PBE run on orthorhombic NiGe, (001) surface plane, thickness t = 5.7 Å (remark: doubtful: it includes the strain energy of another functional's geometry) finished: E_surf = 1.35 J/m2
PBEsol run on MnNa2Cl4 (Pbam), (010) surface plane, thickness t = 11.8 Å finished: E_surf = 0.26 J/m2
PBEsol run on ZrSc2CaO6 (P2_1/c), (010) surface plane, thickness t = 7.7 Å finished: E_surf = 0.88 J/m2
PBE run on ordered InP0.5Sb0.5 (R3m), (11-20) surface plane, thickness t = 8.8 Å (remark: doubtful: it includes the strain energy of another functional's geometry) finished: E_surf = 0.33 J/m2
PBE run on MnSe (P63/mmc), (10-10) surface, 6.5 Å film (remark: not the ground state; doubtful: it includes the strain energy of another functional's geometry) finished: E_surf = 0.39 J/m2
PET-OMat-S (machine-learned potential) run on GeC3 (Imm2), (100) surface, 4.2 Å film finished: E_surf = 0.99 J/m2
PBEsol+D3 run on AlInO3 (R3c), (11-20) surface plane, thickness t = 7.7 Å (remark: doubtful: it includes the strain energy of another functional's geometry) finished: E_surf = 1.79 J/m2
vdW-DF-cx run on NbTiCN (P3m1), (11-20) surface plane, thickness t = 5.9 Å (remark: doubtful: it includes the strain energy of another functional's geometry) finished: E_surf = 3.00 J/m2
PET-OMAD-S (machine-learned potential) run on quartz-type GeO2, (0001) surface plane, thickness t = 9.4 Å finished: E_surf = 1.00 J/m2
SevenNet-0 (machine-learned potential) run on rocksalt GdN, (001) surface plane, thickness t = 4.9 Å finished: E_surf = 0.74 J/m2
LDA run on Ac (Fm-3m), (110) surface, 5.9 Å film (remark: doubtful: it includes the strain energy of another functional's geometry) finished: E_surf = 0.84 J/m2
PBEsol run on α-cristobalite SiO2 (P41212), (100) surface, 7.6 Å film finished: E_surf = 0.49 J/m2 [experiment: SiO2 (amorphous): mean surface energy = 0.259 J/m² (296 K, surface in air, HF solution calorimetry)]
PET-OMAD-S (machine-learned potential) run on AlBNAs (R3m), (11-20) surface plane, thickness t = 8.1 Å finished: E_surf = 1.18 J/m2
PET-OMAD-S (machine-learned potential) run on CGeSi4 (Imm2), (100) surface plane, thickness t = 5.4 Å finished: E_surf = 1.28 J/m2
EAM (force field) run on Al2Mg (P-3m1), (10-11) surface plane, thickness t = 7.6 Å finished: E_surf = 0.70 J/m2
r2SCAN run on Ga2CO (P3m1), (11-20) surface plane, thickness t = 10.0 Å (remark: doubtful: it includes the strain energy of another functional's geometry) finished: E_surf = 1.14 J/m2
PBE run on InCdScO4 (R3m), (11-20) surface plane, thickness t = 5.1 Å (remark: doubtful: it includes the strain energy of another functional's geometry) finished: E_surf = 1.10 J/m2
MACE-MPA-0 (machine-learned potential) run on Ti2CoCuSb2 (R3m), (11-20) surface, 8.4 Å film finished: E_surf = 1.30 J/m2
PBEsol run on wurtzite InN (P6_3mc), (11-20) surface plane, thickness t = 5.3 Å finished: E_surf = 1.50 J/m2
PBE run on SnMg2SiN4 (I-4), (100) surface plane, thickness t = 9.5 Å finished: E_surf = 2.77 J/m2
PBEsol run on HfO2 (Pbca), (001) surface plane, thickness t = 10.2 Å (remark: doubtful: it includes the strain energy of another functional's geometry) finished: E_surf = 1.78 J/m2
PBEsol run on CsCl-type ScAg, (110) surface plane, thickness t = 7.2 Å finished: E_surf = 1.29 J/m2
PBE run on MgSrO2 (Pnma), (001) surface plane, thickness t = 17.1 Å finished: E_surf = 0.98 J/m2
PET-MAD-S 1.6 (machine-learned potential) run on HgZnSeTe (R3m), (11-20) surface, 8.6 Å film finished: E_surf = 0.27 J/m2